Computed values

| formula | symmetry | method | result |
|---|---|---|---|
| PtAgIn$_4$ | P4/mmm | r2SCAN | electrons per atom (filled shells, In 5p) 2.0; band centre from the Fermi level (filled shells, In 5p) -3.37 eV |
| Y2UO6 | Immm | r2SCAN | calculated least direct gap with spin-orbit coupling 1.91 eV |
| C$_{12}$H$_{19}$NO$_4$ | P2$_1$ | r2SCAN+SOC | valence spin splitting 0.00 meV; conduction spin splitting 0.00 meV |
| ScMg5Ga6 | Immm | r2SCAN | states at the Fermi level 0.34 per eV per atom |
| Tl2Mg(SeO3)2 | R-3m | r2SCAN | mean Bader basin volume (Tl) 26.2 Å³; mean Bader basin volume (Mg) 4.8 Å³; mean Bader basin volume (Se) 13.4 Å³; mean Bader basin volume (O) 15.0 Å³ |
| CaIn$_2$Sb | I$\bar{4}$m2 | r2SCAN+rVV10 | electrons per atom (filled shells, In 5s) 1.5; band centre from the Fermi level (filled shells, In 5s) -4.69 eV; electrons per atom (filled shells, In 5p) 2.0; band centre from the Fermi level (filled shells, In 5p) -3.04 eV; electrons per atom (filled shells, Sb 5s) 1.7; band centre from the Fermi level (filled shells, Sb 5s) -8.93 eV |
| TaPt$_8$ | I4/mmm | r2SCAN | calculated band gap 0.00 eV |
| Cs2PbZn2Te4 | C2/m | r2SCAN+rVV10 | field gradient Vzz (Zn) -3.10 ×10²¹ V/m²; field gradient's asymmetry (Zn) 0.44; quadrupole coupling size (Zn) 9.14 MHz; highest NQR line (Zn) 2.65 MHz |